{"compound": "monoclinic Ga2O3", "system": "interstitial P atom, charge state +5, free-carrier scattering neglected, directionally averaged", "method": "PBEsol (partly with r2SCAN force constants) + T-matrix and Boltzmann transport", "remark": "the same calculation in r2SCAN missed its lab check on dopants that give free carriers; the defect's scattering is probably a little low; rough, as a distortion around the defect is nearly unstable", "n_defect for a 10% reduction in κ_L at 300 K [per cm³]": 5.2e+18, "n_defect for a 50% reduction in κ_L at 300 K [per cm³]": 8.3e+19}
{"compound": "wurtzite AlN", "space_group": "P6_3mc, no. 186", "system": "substitutional S on the N site, charge 0, spin 1/2, about Cs symmetry, nucleus: Al with 4 N at 1.90 to 1.93 Å, 2.66 Å from the atom with the most spin, mean of 2 alike", "method": "r2SCAN on HSE06 geometries", "remark": "the isotropic part lacks core polarization", "²⁷Al isotropic hyperfine coupling constant [MHz]": 13.3, "²⁷Al dipolar hyperfine coupling b (A_∥ = a_iso + 2b) [MHz]": 9.22}
{"compound": "TS3 (aqueous Ge–O cleavage by HF2⁻, Ge(OH)-OGeOH cluster model of GeO)", "system": "3 further explicit waters, etchant at 1 mol/L, associative path; at this point: 2 Ge-O bonds form and Ge-O breaks", "method": "ωB97M-V/SMD//B3LYP-D4", "central Ge atomic charge (IAO) [e]": 1.04, "IAO charge on the leaving O [e]": -0.85}
{"compound": "a-GaZnO (Ga:Zn = 1:5)", "system": "O atom (bonded to 2 Ga and 1 Zn; 2.95 Å from the defect) at interstitial H (charge -1; as H on metal; nearest metals Zn at 1.5 Å, Zn at 2.0 Å, Zn at 2.7 Å, Zn at 2.8 Å and Zn at 3.0 Å)", "method": "r2SCAN", "remark": "such values missed their lab check; a learned potential made the glass; usually not the lowest form at this charge", "¹⁷O quadrupolar coupling constant C_Q [MHz]": 5.21, "asymmetry parameter η of the electric field gradient tensor": 0.66}
{"compound": "adsorbate-free Ta(110) surface", "system": "ordered monolayer of the thiol C11H24OS (R-SH → RS* + ½ H2, R = 11-hydroxyundecyl), areal density 5.21 nm⁻², 2-molecule supercell", "method": "rev-vdW-DF2", "remark": "not checked against measurements", "reaction energy per molecule relative to the uncoated surface and gas-phase molecules (negative = favorable) [eV]": -3.59, "monolayer formation energy per unit area from the uncoated surface and the gas (negative if favourable) [eV/nm²]": -18.7, "bare-surface work function Φ_0 [eV]": 5.06}
{"compound": "Mg_Hf point defect close to the interface of amorphous HfO2 on amorphous InGaZn4O7", "system": "d = 0.7 Å from interface 1 into a-HfO2, local coordination 5 × O", "method": "HISS", "remark": "one site in one model; involves a charge at which the stack's own anions bond to each other; the same calculation in HSE06 missed its lab check", "disproportionation energy U_eff for 2 D^q → D^(q+1) + D^(q−1), q = 0 [eV]": 0.80}
{"compound": "isolated Al adatom on Ag(100)", "method": "transition-state theory on PBEsol with r2SCAN+rVV10's prefactor", "remark": "the same calculation in r2SCAN+rVV10 missed its lab check on barriers; the prefactor is assumed, and may be tenfold off", "rate constant k_ex(25 °C) per path for exchange with a surface atom [s⁻¹]": 100000, "rate constant k_ex(100 °C) per path for exchange with a surface atom [s⁻¹]": 3.8e+06, "rate constant k_ex(250 °C) per path for exchange with a surface atom [s⁻¹]": 2.3e+08, "rate constant k_ex(400 °C) per path for exchange with a surface atom [s⁻¹]": 2.2e+09}
{"compound": "gaseous AlH3(NH3)", "system": "name: amminetrihydridoaluminium", "method": "G0W0@ωB97X-D3(BJ)//ωB97X-D3(BJ)", "IE of occupied level 1, numbered from the top with degenerate levels merged [eV]": 10.3}
{"compound": "bixbyite In2O3", "space_group": "Ia-3, no. 206", "system": "substitutional Mg on the In site paired with substitutional Hf on the In site, charge +1, spin 1/2, on the In site with 6 O at a mean 2.18 Å and the In site with 6 O at a mean 2.19 Å, about C1 symmetry, nucleus: O with 4 In at 2.13 to 2.32 Å, 2.66 Å from the atom with the most spin", "method": "HSE06", "p-projected spin magnetization within the atom's PAW sphere [electrons]": 0.107}
{"compound": "pristine (100) facet of TiN", "system": "one impact of a neutral 15 eV Ar atom, θ_i = 0°, aim point 0.1 Å off the centre of the largest gap between the top atoms, impact parameters 1.40 Å and 1.58 Å to two N atoms at the top, T = 0 K, at the instant of maximum force on the projectile", "method": "r2SCAN molecular dynamics", "remark": "one trajectory, not a mean", "force on the incident particle [eV/Å]": 17.7, "nearest-neighbour projectile–Ti separation d_NN [Å]": 1.95, "projectile depth below the topmost host atom (negative if above) [Å]": -1.02, "kinetic energy of the projectile [eV]": 3.00}
{"compound": "distorted cubic TaN(100) without adsorbates", "system": "F atom (bonded to W, and to Ta of the surface; F-W 2.02 Å, F-surface Ta 2.33 Å) of intact adsorbed WF6, adsorbate coverage of 0.65 per nm²", "method": "PBEsol ΔSCF on r2SCAN+rVV10 geometries", "remark": "not checked against measurements; the thin slab distorts; the surface is metastable, as it has a lower form; a lower magnetic state wasn't used; the slab is probably too thin, so it may be 0.4 eV off; a bond of the surface opens", "ΔBE(F 1s) vs. F bonded to W in WF6(g) (adsorbate-free surface work function Φ added) [eV]": -5.46}
{"compound": "Al-terminated Ni2Al3(10-11) surface with adsorbed Al(CH3CH(CH2)CH3)Cl", "method": "rev-vdW-DF2", "adsorbate net charge from Bader charge analysis [e]": -0.50, "change in work function due to adsorption of one adsorbate per 1.21 nm² [eV]": 0.11, "top harmonic vibrational frequency of the adsorbed species [cm^-1]": 2999}
{"compound": "adsorbate-free Nb(110) surface", "system": "ordered monolayer of the phosphonic acid C6H7O3P (R-PO(OH)2 → RPO3H* + ½ H2, R = phenyl), areal density 3.72 nm⁻², 2-molecule supercell", "method": "r2SCAN+rVV10 on rev-vdW-DF2 geometries", "remark": "this kind of calculation missed its lab check; such changes were mostly too negative; a ring has leant over, and binds through its carbons; a proton has passed between the heads, so the equation gives their average form", "ΔΦ [eV]": -1.35}
{"compound": "Mo3Al", "space_group": "Pm-3n", "system": "Ar trapped at a vacancy of Al, Ar next to 12 Mo", "method": "r2SCAN", "remark": "not checked against measurements", "E_b of interstitial Ar to the vacancy (no ZPE, E_b > 0 for attraction) [eV]": 6.19, "E_bind(Ar_i–vacancy) incl. ZPE (attraction positive) [eV]": 6.23}
{"compound": "zincblende CdS", "space_group": "F-43m, no. 216", "system": "interstitial Ni atom", "method": "r2SCAN with HSE06 band edges", "remark": "a lower state may be missing", "zero-phonon line (ZPL) for electron capture at q = +2 [eV]": 1.36, "relaxation energy for electron capture in charge state +2 [eV]": 0.50, "average phonon energy ⟨ħω⟩ for electron trapping at a defect of charge +2 [meV]": 16, "lower bound on the Huang–Rhys factor S for electron capture in charge state +2": 30.4, "classical barrier for nonradiative electron capture in the +2 charge state [eV]": 0.36, "luminescence band width at 300 K for capture of an electron by the defect with charge +2 [eV]": 0.39}
{"compound": "Nb4N3", "space_group": "I4/mmm, no. 139", "system": "substitutional Sn on the N site, lowest-energy inequivalent site, rich limits bounded by the elemental phases or spontaneous vacancy formation, competing compounds not considered", "method": "optB86b-vdW on r2SCAN geometries", "remark": "not checked against measurements", "solution energy of Sn under Nb-rich conditions, relative to bulk Sn [eV]": 7.06, "solution energy of Sn under N-rich conditions, relative to bulk Sn [eV]": 9.74}